tetragonal FeRuMgP₂ in I4̄m2, tetragonal, neutral iron on the magnesium site (FeMg), 25-atom supercell, referenced to the pure elements
functional: r2SCAN
remark: doubtful
formation energy E_f: 1.7 eV

monoclinic ZnCaF₅ in C2/c, monoclinic
functional: PBEsol
average DOS within approximately ±0.4 eV of the Fermi level: 0.753 states/eV per atom

triclinic Sn₃Ta₂Se₁₀ in P1̄, triclinic
functional: HSE12
average DOS within approximately ±0.4 eV of the Fermi level: 0.151 states/eV per atom

tetragonal MnY₂AsO₈ in I4̄m2, tetragonal
functional: HSE06
length of lattice vector a: 7.087 Å
c-axis lattice parameter: 6.235 Å